Simulation summary

gas-phase reaction B(nBu)Cl2 → BHCl2 + C4H8, C4H8: 1-butene by transition-state theory on ωB97M(2)//PBE0-D3(BJ) (remark: not checked against measurements) => log10 of the high-pressure rate constant in s⁻¹ (200 °C) -4.9, log10 of the high-pressure rate constant in s⁻¹ (300 °C) -1.8, log10 of the high-pressure rate constant in s⁻¹ (400 °C) 0.4
gas-phase reaction SbH2(NHtBu) → SbH + tBuNH2 by transition-state theory on CCSD(T)//PBE0-D3(BJ) (remark: not checked against measurements; the products need a change of spin) => log10 of the high-pressure rate constant in s⁻¹ (200 °C) -5.8, log10 of the high-pressure rate constant in s⁻¹ (300 °C) -2.5, log10 of the high-pressure rate constant in s⁻¹ (400 °C) -0.2
gas-phase reaction SbH2(nPr) → SbH + C3H8 by transition-state theory on PBE0-D3(BJ) (remark: not checked against measurements; the products need a change of spin) => log10 of the high-pressure rate constant in s⁻¹ (200 °C) -5.9, log10 of the high-pressure rate constant in s⁻¹ (300 °C) -2.5, log10 of the high-pressure rate constant in s⁻¹ (400 °C) -0.1
the gas-phase reaction TaCl4(NiPr2) → TaHCl4 + iPrN=CMe2 by transition-state theory on ωB97M-V//PBE0-D3(BJ) (remark: not checked against measurements; the saddle lies below the separated products) => log10 of the high-pressure rate constant in s⁻¹ (200 °C) -7.0, log10 of the high-pressure rate constant in s⁻¹ (300 °C) -3.5, log10 of the high-pressure rate constant in s⁻¹ (400 °C) -1.0
gas-phase reaction Sn(iBu)Cl3 → SnHCl3 + Me2C=CH2 by transition-state theory on CCSD(T)//PBE0-D3(BJ) (remark: not checked against measurements) => log10 of the high-pressure rate constant in s⁻¹ (200 °C) -17.5, log10 of the high-pressure rate constant in s⁻¹ (300 °C) -12.2, log10 of the high-pressure rate constant in s⁻¹ (400 °C) -8.4
gas-phase reaction SbH2(OtBu) → SbH2(OH) + Me2C=CH2 by transition-state theory on r2SCAN-D4//PBE0-D3(BJ) (remark: not checked against measurements) => log10 of the high-pressure rate constant in s⁻¹ (200 °C) -9.2, log10 of the high-pressure rate constant in s⁻¹ (300 °C) -5.2, log10 of the high-pressure rate constant in s⁻¹ (400 °C) -2.4
the gas-phase reaction InH2(NH2) → InH + NH3 by transition-state theory on ωB97M(2)//PBE0-D3(BJ) (remark: not checked against measurements) => log10 of the high-pressure rate constant in s⁻¹ (200 °C) -10.9, log10 of the high-pressure rate constant in s⁻¹ (300 °C) -6.6, log10 of the high-pressure rate constant in s⁻¹ (400 °C) -3.6
gas-phase reaction GaMe2(NEtMe) → GaMe2(NHMe) + C2H4 by transition-state theory on PBE0-D3(BJ) (remark: not checked against measurements) => log10 of the high-pressure rate constant in s⁻¹ (200 °C) -17.4, log10 of the high-pressure rate constant in s⁻¹ (300 °C) -12.0, log10 of the high-pressure rate constant in s⁻¹ (400 °C) -8.2